{"formula": "Ba4N2FBr", "sg": "R-3m", "xc": "DFT-LDA", "volume [Å³/atom]": 24.2}
{"formula": "orthorhombic Mg2Cd2SSe2Te", "sg": "Amm2, #38", "xc": "PET-OMat-S (machine-learned potential)", "volume [Å³/atom]": 29.0}